Simulation summary

r2SCAN predicts that η-Fe2C has a spin polarisation of the current of -13 %, a lowest plasma frequency of any direction of 3.48 eV, a highest plasma frequency of any direction of 4.30 eV, a resistivity times mean free path of 11.7 10⁻¹⁶ Ω m², a resistivity times mean free path, along the best axis of 10.1 10⁻¹⁶ Ω m² and a resistivity times mean free path, along the worst axis of 13.5 10⁻¹⁶ Ω m².